DFT results

Q: What does r²SCAN give for an O atom (bonded to 2 In and 1 Ga; 2.58 Å from the defect) at an O vacancy holding one H (charge -1; as H on metal; the missing O was bonded to 3 In; nearest metals In at 1.5 Å, In at 2.2 Å, Ga at 2.5 Å, In at 2.7 Å and In at 3.5 Å) in amorphous In-Ga-Zn-O (In:Ga:Zn = 3:1:2) (remark: such values missed their lab check; a learned potential made the glass; it may ionize in a larger cell; metals trap two of the electrons, and in HSE06 such forms are almost never as stable as charge +1; includes a lasting rearrangement of the glass)?
A: The electric quadrupole coupling constant C_Q of the O-17 nucleus is 6.20 MHz and the asymmetry parameter η of the electric field gradient tensor is 0.69.

Task: estimate the r2SCAN+rVV10//rev-vdW-DF2 result for the reaction Ru(Me-amd)2(CO)2* → Ru(Me-amd)2(CO)* + CO* on Ru/Si-terminated CsCl-type RuSi(110) (Me-amd: N,N'-dimethylacetamidinate) (remark: this method puts whole depositions too far uphill).
Answer: reaction energy relative to isolated adsorbed species, without coadsorbate interactions -3.04 eV

Q: What does HSE06 on r2SCAN geometries give for an O atom (neighbours In at 2.02 Å (which has 4 O), In at 2.10 Å (6 O), In at 2.12 Å (4 O); 3.11 Å from the defect) at an O vacancy (charge +1; the missing O was bonded to 3 In and 1 Ga; nearest metals In at 2.1 Å, In at 2.1 Å, Ga at 2.4 Å, In at 2.6 Å and In at 3.6 Å) in indium gallium oxide (amorphous, 3 In per 1 Ga) (remark: a learned potential made the glass; it may ionize in a larger cell; this form is never the stable one in HSE06)?
A: The s-orbital spin population in the atom's PAW sphere is 0.005 electrons and the np↑ − np↓ within the atomic PAW sphere is 0.034 electrons.

Q: What does ωB97M-V//ωB97X-D3(BJ) give for gaseous MoO(OH)⁻ (anion of: hydroxooxomolybdenum)?
A: The spin multiplicity of the ground state is 3.

Q: What does ωB97M-V//r2SCAN+rVV10 give for the ligand transfer F* + Ga(CH3)3 → CH3* + GaF(CH3)2, which hands CH3 to a top Ga atom (originally bonded to 3 F and 2 O) on fluorinated β-Ga2O3(010), with 11.6 F per nm² (1.37 nm² cell) (remark: not checked against measurements; the surface is metastable, as it has a lower form)?
A: The reaction energy from the separated reactants to the adsorbed products, before desorption is -2.53 eV and the overall reaction energy for the lowest-energy surface structure found, separated reactants to separated products is -0.32 eV.

Task: estimate the ωB97M-V//r2SCAN+rVV10 result for the etch step (*Ge)2(*SiH)GeF + HF(g) + H2O(g) → (*Ge)2GeF2 + *SiH2 + H2O(g) (HF breaking the Ge-Si dimer bond, with H2O as the proton's relay) on Si0.5Ge0.5(100)-(2×1), with one H on each dimer atom (cell area 1.22 nm²) (remark: r2SCAN+rVV10 missed its lab check on barriers; one random arrangement of the alloy).
Answer: reaction barrier with respect to the adsorbed reactant 1.67 eV, ΔETS (relative to the separated reactants) 0.75 eV and reverse reaction barrier with the products still adsorbed 1.92 eV

Task: estimate the r2SCAN+rVV10 result for polar o-phase Hf0.5Zr0.5O2 (Pca2_1) doped with Sc on 6.25% of cation sites, with 1.56% of the O sites vacant for charge compensation and a further 3.12% vacant uncompensated (zero pressure, single Hf15Zr15Sc2O61 SQS realization, uniform (no nucleation or domain walls) switching through the tetragonal phase) (remark: not checked against measurements).
Answer: ferroelectric switching barrier 45.7 meV per formula unit, end-point energy difference of the switching path (final minus initial) at fixed dopant arrangement 11.7 meV per formula unit and spontaneous polarisation along c, taken as half the switched charge 49.6 μC/cm2

Task: estimate the r2SCAN + T-matrix result for As on Ga's site in wurtzite GaN (space group P63mc) (neutral) (remark: not checked against measurements).
Answer: resonance frequency for phonon scattering 3.2 THz